YNi2Ga5 (Immm) by DFT-r2SCAN -> resistivity at 300 K of a square wire 8 nm wide in r2SCAN 30.8 μΩ cm
Y4As3S (I4/mmm) by DFT-r2SCAN -> resistivity at 300 K of a square wire 8 nm wide in r2SCAN 39.1 μΩ cm
Sc3Ga3Al (Cmcm) by DFT-r2SCAN -> resistivity at 300 K of a square wire 8 nm wide in r2SCAN 46.2 μΩ cm
YIn7 (Fm-3m) by DFT-r2SCAN -> resistivity at 300 K of a square wire 8 nm wide in r2SCAN 42.1 μΩ cm
hcp Mg (P63/mmc) by DFT-r2SCAN -> resistivity at 300 K of a square wire 8 nm wide in r2SCAN 13.5 μΩ cm
LuZnSn (P63/mmc) by DFT-r2SCAN -> resistivity at 300 K of a square wire 8 nm wide in r2SCAN 53.0 μΩ cm
eta2-CuAl by DFT-r2SCAN -> resistivity at 300 K of a square wire 8 nm wide in r2SCAN 17.2 μΩ cm
CaPdIn (Pnma) by DFT-r2SCAN -> resistivity at 300 K of a square wire 8 nm wide in r2SCAN 22.2 μΩ cm
NbGeSb (P4/nmm) by DFT-r2SCAN -> resistivity at 300 K of a square wire 8 nm wide in r2SCAN 86.5 μΩ cm
fluorite-type CoSi2 (Fm-3m) by DFT-r2SCAN -> resistivity at 300 K of a square wire 8 nm wide in r2SCAN 19.1 μΩ cm
Tb2RhAl3 (R-3m) by DFT-r2SCAN -> resistivity at 300 K of a square wire 8 nm wide in r2SCAN 41.1 μΩ cm
Ti6ON5 (C2/m) by DFT-r2SCAN -> resistivity at 300 K of a square wire 8 nm wide in r2SCAN 40.3 μΩ cm
Sn2Se3 (P-3m1) by DFT-r2SCAN -> resistivity at 300 K of a square wire 8 nm wide in r2SCAN 137.7 μΩ cm
LaAgIn5 (P4/mmm) by DFT-r2SCAN -> resistivity at 300 K of a square wire 8 nm wide in r2SCAN 38.0 μΩ cm
Hf5Sn3B (P63/mcm) by DFT-r2SCAN -> resistivity at 300 K of a square wire 8 nm wide in r2SCAN 38.3 μΩ cm
Ca2CuSi (Amm2) by DFT-r2SCAN -> resistivity at 300 K of a square wire 8 nm wide in r2SCAN 35.8 μΩ cm
Ti4CN3 (R-3m) by DFT-r2SCAN -> resistivity at 300 K of a square wire 8 nm wide in r2SCAN 26.9 μΩ cm
Sc3Se2S2 (C2/m) by DFT-r2SCAN -> resistivity at 300 K of a square wire 8 nm wide in r2SCAN 45.1 μΩ cm
Zr3PbO (Cmcm) by DFT-r2SCAN -> resistivity at 300 K of a square wire 8 nm wide in r2SCAN 121.1 μΩ cm
V2MoRu (Fm-3m) by DFT-r2SCAN -> resistivity at 300 K of a square wire 8 nm wide in r2SCAN 34.7 μΩ cm
ZrTa2C3 (P-3m1) by DFT-r2SCAN -> resistivity at 300 K of a square wire 8 nm wide in r2SCAN 34.2 μΩ cm
FeNiAl5 (Cmcm) by DFT-r2SCAN -> resistivity at 300 K of a square wire 8 nm wide in r2SCAN 48.0 μΩ cm
Ti2GeC MAX phase (P63/mmc) by DFT-r2SCAN -> resistivity at 300 K of a square wire 8 nm wide in r2SCAN 27.9 μΩ cm
LiCa2Al3 (R-3m) by DFT-r2SCAN -> resistivity at 300 K of a square wire 8 nm wide in r2SCAN 27.3 μΩ cm